Simulation summary

Task: estimate the RPBE result for the trigonal potassium hexafluorogermanate (10$\bar{1}$0) surface (14.6 Å thick layer) (remark: doubtful: it includes the strain energy of another functional's geometry).
Answer: surface energy per unit area 0.19 J m⁻²

Task: estimate the PW91 result for trigonal Al$_2$Pt$_4$P$_3$I$_3$ (P3m1).
Answer: computed band gap 0.00 eV

Q: What does DFT-r2SCAN give for the orthorhombic ordered InP$_{0.8}$As$_{0.2}$ (1 0 0) surface (Imm2) (6.4 Å thick layer)?
A: The conduction band minimum below the vacuum level is 4.45 eV.

Task: estimate the PBE0@PBE result for the orthorhombic NaKTe (0 0 1) surface (Pnma) (9.4 Å thick layer).
Answer: computed lowest direct bandgap 3.173 eV

Task: estimate the DFT-PBEsol result for the orthorhombic SnAg$_3$ (1 0 0) surface (7.2 Å thick layer).
Answer: density of states N(E) averaged over approximately E$_F$ ± 0.2 eV 0.293 states/eV per atom

Task: estimate the DFT-PBE result for rhombohedral ordered CdHf$_{0.5}$Zr$_{0.5}$O$_3$ (R3).
Answer: longitudinal wave velocity of the polycrystalline aggregate 5.118 km s⁻¹, polycrystalline transverse sound velocity 2.344 km s⁻¹ and Debye characteristic temperature from elastic data 329.3 K

Task: estimate the DFT-PBEsol result for the layered perovskite VSr$_2$O$_4$ (0 0 1) surface (6.3 Å thick layer).
Answer: surface energy per unit area 0.69 J m⁻²

Task: estimate the DFT (LDA) result for the monoclinic Al$_2$B$_3$P$_5$ (0 1 0) surface (Cm) (3.4 Å thick layer) (remark: doubtful: it includes the strain energy of another functional's geometry).
Answer: surface energy per unit area 0.97 J m⁻²